Computed values

InMe3 adsorbed on amorphous Al2O3 with 7.2 F per nm², coverage 0.90 per nm², intact by r2SCAN+rVV10 (remark: one small patch, and a learned potential made the glass; the surface is metastable, as it has a lower form; at best metastable, as a reacted form is lower in r2SCAN+rVV10; a bond of the surface opens) => shortest bond from adsorbate In to surface F 2.22 Å, shortest bond from adsorbate C to surface Al 2.04 Å, largest change in In-C bond length on adsorption 0.347 Å, largest change in C-H bond length on adsorption 0.014 Å